Relaxed structures from a DFT study of these cases:
- a 2-atom Pt cluster on W(110), with half a layer of O in threefold hollows (2×1)
- a single Pt adatom on W(110), with half a layer of O in threefold hollows (2×1)
- a 3-atom Pt cluster on W(110), with half a layer of O in threefold hollows (2×1)
- a 4-atom Pt cluster on W(110), with half a layer of O in threefold hollows (2×1)
- a 5-atom Pt cluster on W(110), with half a layer of O in threefold hollows (2×1)
- a 6-atom Pt cluster on W(110), with half a layer of O in threefold hollows (2×1)

They can include metastable forms and reference structures, such as a clean host or a free molecule. Learned potentials proposed many of the starting structures, and made any amorphous part.

A slab (O8Pt6W64, net moment 1 μB), relaxed in r2SCAN+rVV10 with the first 32 atoms held:
78
Lattice="10.9511 0 0 -3.6504 10.3248 0 0 0 26.4" pbc="T T F"
W 0.913 1.291 2
W 3.65 1.291 2
W 6.388 1.291 2
W 9.126 1.291 2
W 0 3.872 2
W 2.738 3.872 2
W 5.476 3.872 2
W 8.213 3.872 2
W -0.913 6.453 2
W 1.825 6.453 2
W 4.563 6.453 2
W 7.301 6.453 2
W -1.825 9.034 2
W 0.913 9.034 2
W 3.65 9.034 2
W 6.388 9.034 2
W 0 0 4.235
W 2.738 0 4.235
W 5.476 0 4.235
W 8.213 0 4.235
W -0.913 2.581 4.235
W 1.825 2.581 4.235
W 4.563 2.581 4.235
W 7.301 2.581 4.235
W -1.825 5.162 4.235
W 0.913 5.162 4.235
W 3.65 5.162 4.235
W 6.388 5.162 4.235
W -2.738 7.744 4.235
W 0 7.744 4.235
W 2.738 7.744 4.235
W 5.476 7.744 4.235
W 1.822 6.459 6.445
W 0.892 9.046 6.446
W 0.889 1.301 6.45
W 3.629 1.299 6.478
W 6.366 1.291 6.478
W 9.098 1.295 6.477
W -0.005 3.897 6.485
W 2.736 3.885 6.475
W 5.472 3.894 6.5
W 8.207 3.886 6.494
W -0.91 6.471 6.482
W 4.566 6.462 6.478
W 7.286 6.465 6.477
W -1.851 9.043 6.484
W 3.629 9.037 6.489
W 6.368 9.037 6.489
W 2.658 7.82 8.634
W 5.376 0.077 8.707
W 10.839 0.106 8.687
W 7.246 2.537 8.714
W 1.763 2.579 8.67
W 4.478 2.648 8.726
W 9.952 2.648 8.706
W 6.416 5.145 8.739
W 0.954 5.181 8.709
W 3.591 5.277 8.706
W 9.064 5.306 8.717
W 0.028 7.737 8.679
W 8.152 7.799 8.717
W -0.924 10.303 8.721
W 4.525 10.3 8.743
W 5.472 7.694 8.764
O 0.414 3.55 9.83
O 1.353 0.926 9.873
O 6.782 0.872 9.9
O 5.894 3.502 9.881
O -0.398 6.132 9.888
O 5.034 6.072 9.929
O -1.323 8.632 9.87
O 3.987 8.611 9.873
Pt 3.058 3.665 10.639
Pt 8.566 3.676 10.639
Pt 4.034 1.029 10.745
Pt 6.889 8.89 10.7
Pt 9.566 1.152 10.79
Pt 0.827 0.51 11.963

A slab (O8Pt6W64, net moment 1 μB), relaxed in r2SCAN+rVV10 with the first 32 atoms held:
78
Lattice="10.9511 0 0 -3.6504 10.3248 0 0 0 26.4" pbc="T T F"
W 0.913 1.291 2
W 3.65 1.291 2
W 6.388 1.291 2
W 9.126 1.291 2
W 0 3.872 2
W 2.738 3.872 2
W 5.476 3.872 2
W 8.213 3.872 2
W -0.913 6.453 2
W 1.825 6.453 2
W 4.563 6.453 2
W 7.301 6.453 2
W -1.825 9.034 2
W 0.913 9.034 2
W 3.65 9.034 2
W 6.388 9.034 2
W 0 0 4.235
W 2.738 0 4.235
W 5.476 0 4.235
W 8.213 0 4.235
W -0.913 2.581 4.235
W 1.825 2.581 4.235
W 4.563 2.581 4.235
W 7.301 2.581 4.235
W -1.825 5.162 4.235
W 0.913 5.162 4.235
W 3.65 5.162 4.235
W 6.388 5.162 4.235
W -2.738 7.744 4.235
W 0 7.744 4.235
W 2.738 7.744 4.235
W 5.476 7.744 4.235
W 1.818 6.454 6.449
W 0.898 1.301 6.456
W 3.643 1.306 6.5
W 6.379 1.302 6.498
W 9.105 1.291 6.464
W 0 3.892 6.472
W 2.739 3.89 6.479
W 5.473 3.896 6.511
W 8.204 3.884 6.458
W -0.923 6.464 6.494
W 4.56 6.466 6.483
W 7.283 6.471 6.469
W -1.845 9.043 6.485
W 0.891 9.043 6.452
W 3.627 9.031 6.472
W 6.37 9.034 6.48
W 2.645 7.817 8.627
W 5.392 0.07 8.718
W 10.832 0.064 8.685
W 1.778 2.598 8.669
W 7.315 2.551 8.719
W 9.939 2.667 8.67
W 6.413 5.143 8.714
W 0.954 5.158 8.722
W 3.59 5.252 8.732
W 9.057 5.255 8.654
W 0.021 7.719 8.689
W 8.132 7.819 8.739
W -0.906 10.297 8.727
W 4.522 10.276 8.714
W 4.496 2.673 8.761
W 5.471 7.697 8.762
O 1.337 0.937 9.819
O 0.352 3.541 9.833
O 6.808 0.9 9.882
O 6.035 3.54 9.905
O -0.482 6.077 9.854
O 5.038 6.066 9.915
O -1.314 8.635 9.873
O 3.986 8.597 9.865
Pt 4.019 1.072 10.712
Pt 9.445 1.185 10.666
Pt 3.007 3.615 10.696
Pt 6.914 8.904 10.751
Pt 0.73 0.785 11.865
Pt 2.739 2.004 12.751

A slab (O8Pt6W64, net moment 0.4 μB), relaxed in r2SCAN+rVV10 with the first 32 atoms held:
78
Lattice="10.9511 0 0 -3.6504 10.3248 0 0 0 26.4" pbc="T T F"
W 0.913 1.291 2
W 3.65 1.291 2
W 6.388 1.291 2
W 9.126 1.291 2
W 0 3.872 2
W 2.738 3.872 2
W 5.476 3.872 2
W 8.213 3.872 2
W -0.913 6.453 2
W 1.825 6.453 2
W 4.563 6.453 2
W 7.301 6.453 2
W -1.825 9.034 2
W 0.913 9.034 2
W 3.65 9.034 2
W 6.388 9.034 2
W 0 0 4.235
W 2.738 0 4.235
W 5.476 0 4.235
W 8.213 0 4.235
W -0.913 2.581 4.235
W 1.825 2.581 4.235
W 4.563 2.581 4.235
W 7.301 2.581 4.235
W -1.825 5.162 4.235
W 0.913 5.162 4.235
W 3.65 5.162 4.235
W 6.388 5.162 4.235
W -2.738 7.744 4.235
W 0 7.744 4.235
W 2.738 7.744 4.235
W 5.476 7.744 4.235
W -0.007 3.881 6.447
W 8.196 3.872 6.435
W 7.286 6.466 6.438
W 6.365 9.043 6.439
W 0.897 1.295 6.491
W 3.64 1.3 6.512
W 6.373 1.3 6.508
W 9.112 1.292 6.464
W 2.732 3.891 6.494
W 5.466 3.892 6.498
W -0.921 6.463 6.488
W 1.818 6.47 6.492
W 4.554 6.474 6.493
W -1.844 9.042 6.483
W 0.893 9.042 6.485
W 3.633 9.044 6.474
W 9.031 5.228 8.619
W 8.116 7.861 8.64
W 10.83 0.029 8.68
W 5.404 0.066 8.747
W 1.8 2.632 8.702
W 7.313 2.558 8.706
W 9.926 2.701 8.664
W 6.414 5.142 8.684
W 0.862 5.155 8.711
W 3.601 5.225 8.747
W 0.005 7.735 8.744
W 5.485 7.725 8.681
W 2.65 7.85 8.731
W 4.539 10.275 8.709
W 4.498 2.695 8.766
W -0.898 10.301 8.768
O 1.292 0.894 9.837
O 0.37 3.537 9.848
O -0.62 6.061 9.847
O 6.836 0.905 9.892
O 6.049 3.551 9.905
O 5.112 6.119 9.871
O -1.433 8.632 9.886
O 4.126 8.648 9.897
Pt 9.546 1.181 10.675
Pt 2.175 6.201 10.667
Pt 4.007 1.092 10.758
Pt 3.104 3.612 10.813
Pt 0.913 1.227 11.77
Pt 2.926 2.115 12.911

A slab (O8Pt6W64), relaxed in r2SCAN+rVV10 with the first 32 atoms held:
78
Lattice="10.9511 0 0 -3.6504 10.3248 0 0 0 26.4" pbc="T T F"
W 0.913 1.291 2
W 3.65 1.291 2
W 6.388 1.291 2
W 9.126 1.291 2
W 0 3.872 2
W 2.738 3.872 2
W 5.476 3.872 2
W 8.213 3.872 2
W -0.913 6.453 2
W 1.825 6.453 2
W 4.563 6.453 2
W 7.301 6.453 2
W -1.825 9.034 2
W 0.913 9.034 2
W 3.65 9.034 2
W 6.388 9.034 2
W 0 0 4.235
W 2.738 0 4.235
W 5.476 0 4.235
W 8.213 0 4.235
W -0.913 2.581 4.235
W 1.825 2.581 4.235
W 4.563 2.581 4.235
W 7.301 2.581 4.235
W -1.825 5.162 4.235
W 0.913 5.162 4.235
W 3.65 5.162 4.235
W 6.388 5.162 4.235
W -2.738 7.744 4.235
W 0 7.744 4.235
W 2.738 7.744 4.235
W 5.476 7.744 4.235
W 1.807 6.437 6.439
W 0.907 9.041 6.449
W 0.906 1.303 6.468
W 3.651 1.276 6.471
W 6.38 1.286 6.487
W 9.12 1.321 6.47
W -0.026 3.887 6.49
W 2.728 3.862 6.472
W 5.455 3.875 6.481
W 8.187 3.906 6.49
W 4.538 6.443 6.477
W -0.938 6.482 6.482
W 7.26 6.482 6.502
W -1.837 9.054 6.489
W 3.662 9.051 6.474
W 6.382 9.057 6.486
W 2.607 7.708 8.607
W 2.775 0.007 8.724
W 8.29 0.083 8.682
W -0.017 0.188 8.709
W 1.777 2.608 8.701
W 4.484 2.566 8.685
W 7.276 2.607 8.712
W 9.984 2.704 8.731
W 3.514 5.114 8.742
W 0.823 5.17 8.689
W 8.99 5.31 8.717
W -0.033 7.737 8.675
W 5.361 7.753 8.696
W 8.12 7.882 8.747
W 1.885 10.272 8.722
W 6.273 5.143 8.767
O 4.22 0.884 9.906
O 1.434 0.973 9.914
O 6.93 1.006 9.875
O 3.186 3.47 9.924
O 5.861 3.45 9.878
O 0.471 3.56 9.909
O -0.496 6.133 9.888
O -1.3 8.69 9.903
Pt 3.756 8.775 10.584
Pt 6.559 8.869 10.643
Pt 8.618 3.713 10.7
Pt 2.332 6.353 10.716
Pt 4.963 6.288 10.812
Pt 7.571 6.265 10.795

A slab (O8Pt6W64), relaxed in r2SCAN+rVV10 with the first 32 atoms held:
78
Lattice="10.9511 0 0 -3.6504 10.3248 0 0 0 26.4" pbc="T T F"
W 0.913 1.291 2
W 3.65 1.291 2
W 6.388 1.291 2
W 9.126 1.291 2
W 0 3.872 2
W 2.738 3.872 2
W 5.476 3.872 2
W 8.213 3.872 2
W -0.913 6.453 2
W 1.825 6.453 2
W 4.563 6.453 2
W 7.301 6.453 2
W -1.825 9.034 2
W 0.913 9.034 2
W 3.65 9.034 2
W 6.388 9.034 2
W 0 0 4.235
W 2.738 0 4.235
W 5.476 0 4.235
W 8.213 0 4.235
W -0.913 2.581 4.235
W 1.825 2.581 4.235
W 4.563 2.581 4.235
W 7.301 2.581 4.235
W -1.825 5.162 4.235
W 0.913 5.162 4.235
W 3.65 5.162 4.235
W 6.388 5.162 4.235
W -2.738 7.744 4.235
W 0 7.744 4.235
W 2.738 7.744 4.235
W 5.476 7.744 4.235
W 9.117 1.29 6.438
W 8.193 3.888 6.446
W 0.913 1.296 6.483
W 3.635 1.301 6.507
W 6.38 1.305 6.505
W -0.023 3.868 6.472
W 2.715 3.874 6.475
W 5.453 3.884 6.455
W -0.926 6.465 6.507
W 1.806 6.456 6.478
W 4.54 6.467 6.453
W 7.291 6.473 6.476
W -1.83 9.045 6.499
W 6.387 9.046 6.472
W 0.896 9.052 6.481
W 3.643 9.055 6.478
W 9.937 2.655 8.619
W 8.254 0.001 8.712
W 5.431 0.072 8.736
W 10.883 0.1 8.706
W 7.343 2.561 8.673
W 4.463 2.689 8.723
W 0.849 5.118 8.72
W 3.561 5.22 8.694
W 6.356 5.184 8.662
W 9.031 5.246 8.726
W 0.014 7.727 8.735
W 5.426 7.754 8.679
W 8.164 7.831 8.743
W 2.636 7.858 8.685
W 1.79 2.573 8.766
W -0.911 10.303 8.777
O 4.967 6.13 9.805
O 1.304 0.929 9.915
O 6.92 0.959 9.881
O 0.303 3.447 9.881
O 6.033 3.523 9.884
O -0.52 6.061 9.889
O -1.307 8.665 9.935
O 4.023 8.698 9.862
Pt 2.175 6.219 10.639
Pt 4.141 1.129 10.728
Pt 6.736 8.801 10.652
Pt 3.287 3.731 10.82
Pt 7.585 6.06 10.756
Pt 5.838 4.074 11.75

A slab (O8Pt6W64, net moment 1 μB), relaxed in r2SCAN+rVV10 with the first 32 atoms held:
78
Lattice="10.9511 0 0 -3.6504 10.3248 0 0 0 26.4" pbc="T T F"
W 0.913 1.291 2
W 3.65 1.291 2
W 6.388 1.291 2
W 9.126 1.291 2
W 0 3.872 2
W 2.738 3.872 2
W 5.476 3.872 2
W 8.213 3.872 2
W -0.913 6.453 2
W 1.825 6.453 2
W 4.563 6.453 2
W 7.301 6.453 2
W -1.825 9.034 2
W 0.913 9.034 2
W 3.65 9.034 2
W 6.388 9.034 2
W 0 0 4.235
W 2.738 0 4.235
W 5.476 0 4.235
W 8.213 0 4.235
W -0.913 2.581 4.235
W 1.825 2.581 4.235
W 4.563 2.581 4.235
W 7.301 2.581 4.235
W -1.825 5.162 4.235
W 0.913 5.162 4.235
W 3.65 5.162 4.235
W 6.388 5.162 4.235
W -2.738 7.744 4.235
W 0 7.744 4.235
W 2.738 7.744 4.235
W 5.476 7.744 4.235
W 9.127 1.296 6.444
W 8.197 3.883 6.447
W 4.537 6.466 6.442
W 0.918 1.303 6.491
W 3.634 1.301 6.479
W 6.389 1.307 6.489
W -0.02 3.872 6.487
W 2.714 3.876 6.486
W 5.444 3.875 6.47
W -0.938 6.455 6.484
W 1.797 6.458 6.48
W 7.282 6.461 6.47
W 0.906 9.05 6.495
W -1.83 9.054 6.504
W 3.644 9.061 6.486
W 6.391 9.054 6.473
W 9.969 2.661 8.638
W 2.762 0.002 8.742
W 8.255 0.015 8.706
W 5.407 0.124 8.731
W 10.892 0.124 8.725
W 4.495 2.644 8.701
W 7.35 2.564 8.667
W 0.86 5.146 8.746
W 6.358 5.164 8.671
W 3.551 5.258 8.693
W 9.022 5.254 8.727
W -0.053 7.719 8.717
W 2.654 7.808 8.708
W 5.424 7.753 8.652
W 8.14 7.805 8.72
W 1.836 2.566 8.792
O 4.98 6.148 9.79
O 4.072 8.705 9.829
O 1.39 0.935 9.94
O 6.897 0.966 9.883
O 6.003 3.448 9.863
O 0.338 3.457 9.89
O -0.525 6.057 9.901
O -1.41 8.677 9.876
Pt 6.747 8.789 10.635
Pt 1.288 8.775 10.664
Pt 3.389 3.766 10.788
Pt 7.548 6.052 10.773
Pt 2.251 6.198 10.757
Pt 5.81 4.295 11.828

A slab (O8Pt6W64, net moment 0.7 μB), relaxed in RPBE with the first 32 atoms held:
78
Lattice="10.9511 0 0 -3.6504 10.3248 0 0 0 26.4" pbc="T T F"
W 0.913 1.291 2
W 3.65 1.291 2
W 6.388 1.291 2
W 9.126 1.291 2
W 0 3.872 2
W 2.738 3.872 2
W 5.476 3.872 2
W 8.213 3.872 2
W -0.913 6.453 2
W 1.825 6.453 2
W 4.563 6.453 2
W 7.301 6.453 2
W -1.825 9.034 2
W 0.913 9.034 2
W 3.65 9.034 2
W 6.388 9.034 2
W 0 0 4.235
W 2.738 0 4.235
W 5.476 0 4.235
W 8.213 0 4.235
W -0.913 2.581 4.235
W 1.825 2.581 4.235
W 4.563 2.581 4.235
W 7.301 2.581 4.235
W -1.825 5.162 4.235
W 0.913 5.162 4.235
W 3.65 5.162 4.235
W 6.388 5.162 4.235
W -2.738 7.744 4.235
W 0 7.744 4.235
W 2.738 7.744 4.235
W 5.476 7.744 4.235
W 0.917 1.298 6.528
W 6.377 1.303 6.549
W 9.117 1.292 6.478
W -0.022 3.871 6.517
W 2.718 3.874 6.525
W 5.449 3.883 6.505
W 8.189 3.892 6.487
W 1.805 6.455 6.523
W 4.542 6.463 6.504
W 7.287 6.474 6.525
W -1.832 9.045 6.549
W 6.387 9.046 6.518
W 0.893 9.053 6.527
W 3.643 9.051 6.522
W 3.635 1.302 6.554
W -0.93 6.466 6.556
W 7.329 2.572 8.743
W 9.936 2.665 8.69
W 8.251 0.009 8.789
W 5.431 0.078 8.823
W 10.881 0.104 8.786
W 4.466 2.682 8.834
W 0.843 5.133 8.812
W 3.55 5.219 8.795
W 6.347 5.18 8.763
W 9.018 5.25 8.816
W 0.002 7.737 8.821
W 2.625 7.847 8.762
W 5.42 7.76 8.769
W 8.151 7.836 8.846
W 1.782 2.583 8.857
W -0.915 10.318 8.868
O 4.959 6.138 9.927
O 1.3 0.939 10.036
O 6.943 0.968 9.997
O 0.29 3.452 10.001
O 6.038 3.516 9.999
O -0.531 6.067 10.01
O 4.003 8.705 9.971
O -1.303 8.675 10.061
Pt 2.164 6.234 10.785
Pt 6.724 8.833 10.789
Pt 4.165 1.093 10.883
Pt 7.575 6.04 10.912
Pt 3.312 3.737 10.979
Pt 5.823 4.097 12.012

A slab (O8Pt6W64, net moment 0.4 μB), relaxed in PBEsol with the first 32 atoms held:
78
Lattice="10.9511 0 0 -3.6504 10.3248 0 0 0 26.4" pbc="T T F"
W 0.913 1.291 2
W 3.65 1.291 2
W 6.388 1.291 2
W 9.126 1.291 2
W 0 3.872 2
W 2.738 3.872 2
W 5.476 3.872 2
W 8.213 3.872 2
W -0.913 6.453 2
W 1.825 6.453 2
W 4.563 6.453 2
W 7.301 6.453 2
W -1.825 9.034 2
W 0.913 9.034 2
W 3.65 9.034 2
W 6.388 9.034 2
W 0 0 4.235
W 2.738 0 4.235
W 5.476 0 4.235
W 8.213 0 4.235
W -0.913 2.581 4.235
W 1.825 2.581 4.235
W 4.563 2.581 4.235
W 7.301 2.581 4.235
W -1.825 5.162 4.235
W 0.913 5.162 4.235
W 3.65 5.162 4.235
W 6.388 5.162 4.235
W -2.738 7.744 4.235
W 0 7.744 4.235
W 2.738 7.744 4.235
W 5.476 7.744 4.235
W 9.116 1.292 6.429
W 5.452 3.885 6.436
W 8.192 3.891 6.436
W 4.538 6.468 6.437
W 0.913 1.297 6.471
W 3.634 1.302 6.496
W 6.378 1.305 6.49
W -0.024 3.868 6.459
W 2.713 3.875 6.464
W -0.928 6.465 6.495
W 1.803 6.458 6.47
W 7.29 6.476 6.467
W -1.831 9.046 6.484
W 6.387 9.049 6.462
W 0.894 9.053 6.472
W 3.641 9.057 6.465
W 7.337 2.564 8.647
W 9.94 2.664 8.6
W 6.341 5.184 8.637
W 8.245 0.005 8.691
W 5.429 0.083 8.716
W 10.881 0.107 8.684
W 1.786 2.578 8.745
W 4.473 2.699 8.697
W 0.836 5.12 8.699
W 3.557 5.229 8.667
W 9.024 5.25 8.709
W 0.005 7.727 8.717
W 5.414 7.758 8.65
W 8.166 7.84 8.723
W 2.632 7.865 8.667
W -0.924 10.306 8.752
O 4.962 6.138 9.778
O 4.03 8.7 9.84
O 1.308 0.931 9.893
O 6.918 0.962 9.857
O 0.314 3.447 9.863
O 6.036 3.52 9.852
O -0.523 6.06 9.873
O -1.304 8.668 9.916
Pt 2.175 6.216 10.607
Pt 6.735 8.797 10.617
Pt 4.131 1.15 10.69
Pt 7.562 6.078 10.724
Pt 3.314 3.754 10.792
Pt 5.819 4.153 11.718

A slab (O8Pt6W64, net moment 0.9 μB), relaxed in RPBE with the first 32 atoms held:
78
Lattice="10.9511 0 0 -3.6504 10.3248 0 0 0 26.4" pbc="T T F"
W 0.913 1.291 2
W 3.65 1.291 2
W 6.388 1.291 2
W 9.126 1.291 2
W 0 3.872 2
W 2.738 3.872 2
W 5.476 3.872 2
W 8.213 3.872 2
W -0.913 6.453 2
W 1.825 6.453 2
W 4.563 6.453 2
W 7.301 6.453 2
W -1.825 9.034 2
W 0.913 9.034 2
W 3.65 9.034 2
W 6.388 9.034 2
W 0 0 4.235
W 2.738 0 4.235
W 5.476 0 4.235
W 8.213 0 4.235
W -0.913 2.581 4.235
W 1.825 2.581 4.235
W 4.563 2.581 4.235
W 7.301 2.581 4.235
W -1.825 5.162 4.235
W 0.913 5.162 4.235
W 3.65 5.162 4.235
W 6.388 5.162 4.235
W -2.738 7.744 4.235
W 0 7.744 4.235
W 2.738 7.744 4.235
W 5.476 7.744 4.235
W 0.897 1.299 6.508
W 3.64 1.31 6.549
W 6.375 1.302 6.545
W 9.106 1.29 6.51
W 0.001 3.888 6.517
W 2.739 3.89 6.527
W 8.201 3.885 6.5
W -0.925 6.463 6.537
W 1.817 6.455 6.49
W 4.56 6.465 6.528
W 7.281 6.473 6.512
W -1.848 9.046 6.536
W 0.886 9.047 6.495
W 3.627 9.033 6.518
W 6.369 9.036 6.529
W 5.471 3.893 6.562
W 9.049 5.261 8.73
W 2.637 7.821 8.703
W 5.383 0.077 8.803
W 10.827 0.065 8.796
W 1.77 2.604 8.769
W 7.306 2.558 8.803
W 9.93 2.667 8.752
W 0.939 5.168 8.805
W 6.403 5.151 8.797
W 3.582 5.255 8.818
W 0.009 7.73 8.766
W 5.456 7.705 8.848
W 8.128 7.825 8.831
W -0.917 10.312 8.824
W 4.514 10.284 8.805
W 4.488 2.674 8.868
O 0.339 3.553 9.95
O 1.326 0.944 9.958
O 6.8 0.904 10.005
O 6.051 3.556 10.033
O -0.489 6.088 9.972
O 5.034 6.072 10.038
O -1.306 8.639 9.999
O 3.965 8.595 9.987
Pt 9.436 1.201 10.813
Pt 3.012 3.626 10.844
Pt 4.032 1.056 10.871
Pt 6.909 8.879 10.902
Pt 0.74 0.785 12.067
Pt 2.776 2.018 12.978

A slab (O8Pt6W64, net moment 0.7 μB), relaxed in PBEsol with the first 32 atoms held:
78
Lattice="10.9511 0 0 -3.6504 10.3248 0 0 0 26.4" pbc="T T F"
W 0.913 1.291 2
W 3.65 1.291 2
W 6.388 1.291 2
W 9.126 1.291 2
W 0 3.872 2
W 2.738 3.872 2
W 5.476 3.872 2
W 8.213 3.872 2
W -0.913 6.453 2
W 1.825 6.453 2
W 4.563 6.453 2
W 7.301 6.453 2
W -1.825 9.034 2
W 0.913 9.034 2
W 3.65 9.034 2
W 6.388 9.034 2
W 0 0 4.235
W 2.738 0 4.235
W 5.476 0 4.235
W 8.213 0 4.235
W -0.913 2.581 4.235
W 1.825 2.581 4.235
W 4.563 2.581 4.235
W 7.301 2.581 4.235
W -1.825 5.162 4.235
W 0.913 5.162 4.235
W 3.65 5.162 4.235
W 6.388 5.162 4.235
W -2.738 7.744 4.235
W 0 7.744 4.235
W 2.738 7.744 4.235
W 5.476 7.744 4.235
W 0.896 1.3 6.437
W 8.202 3.886 6.449
W 1.817 6.456 6.438
W 0.887 9.046 6.443
W 3.641 1.308 6.491
W 6.376 1.303 6.486
W 9.102 1.293 6.454
W 0.001 3.894 6.458
W 2.74 3.893 6.469
W 5.473 3.897 6.496
W -0.924 6.465 6.479
W 4.558 6.467 6.469
W 7.282 6.472 6.458
W -1.847 9.044 6.472
W 3.624 9.032 6.458
W 6.366 9.033 6.468
W 1.764 2.599 8.643
W 9.938 2.681 8.647
W 9.055 5.266 8.632
W 2.643 7.825 8.606
W 5.387 0.078 8.699
W 10.83 0.072 8.654
W 7.309 2.551 8.703
W 4.501 2.683 8.74
W 6.403 5.145 8.689
W 0.944 5.165 8.698
W 3.589 5.259 8.713
W 0.011 7.723 8.663
W 5.459 7.701 8.735
W 8.131 7.825 8.72
W -0.92 10.301 8.711
W 4.509 10.276 8.692
O 1.326 0.937 9.802
O 0.361 3.549 9.809
O -0.478 6.081 9.832
O 3.992 8.595 9.846
O 6.802 0.896 9.867
O 6.038 3.544 9.886
O 5.043 6.067 9.893
O -1.317 8.636 9.854
Pt 9.458 1.19 10.624
Pt 4.01 1.086 10.688
Pt 3.007 3.607 10.664
Pt 6.908 8.928 10.714
Pt 0.744 0.782 11.813
Pt 2.719 2.011 12.716
